Au1 Cd1 Tb1 in P-62m, no. 189 by r²SCAN -> density 11.47 g/cm³, energy relative to the most stable decomposition products -41 meV atom⁻¹, electronic DOS g(E_F) 0.65 per eV per atom